Simulation summary

According to GGA-PBEsol, InGa4N2As3 (space group R3m, #160) has a cell volume per atom of 18.8 Å³/atom.
At the HSE level, Ba5Bi2OTe (space group P4/mmm, #123) shows a cell volume per atom of 39.4 Å³/atom.
According to PET-OMat-S (machine-learned potential), BaZn2GaSn (space group Fmm2, #42) has an ω_max(Γ) of the simulation cell of 165.7 1/cm.
According to r²SCAN, Ga2Al5As4Sb3 (space group R3m, #160) (remark: without LO-TO splitting) has a maximum zone-center phonon frequency (no LO-TO splitting) of 376 1/cm.
At the r²SCAN level, LiNa2CuO2 (space group I4/mmm) (remark: doubtful: two programs disagree under PBEsol) shows an electron effective mass of 2.68 m_0.
According to r2SCAN+rVV10, In2PbGeTe2 (space group Cm, #8) has a cell volume per atom of 34.4 Å³/atom.
At the GGA-PBEsol level, In4PAsSb2 (space group I-4) shows a ΔHf of -0.12 eV/atom.
At the HSE level, MoNi3Zn2 (space group P4/mmm, #123) shows a ΔHf of -0.12 eV/atom.
According to rVV10, In2Sb2S3Se3 (space group R3m, #160) (+2% (0001) biaxial strain, out-of-plane dimension fixed) has a lowest optical-branch frequency at the BZ center (negative for an imaginary mode) of 12.56 1/cm.
At the HSE06+D3(BJ) level, ZrSnPtS6 (space group P3m1) (+1.5% shear strain between [11-20] and [1-100]) (remark: without LO-TO splitting) shows a maximum zone-center phonon frequency (no LO-TO splitting) of 384 1/cm.
According to HSE, Ba2AlSbO6 (space group Fm-3m, #225) has a calculated E_gap of 3.43 eV.
According to HSE03, ScCo2Zr (space group Fm-3m, #225) has a net magnetic moment μ of 0.30 μ_B/atom.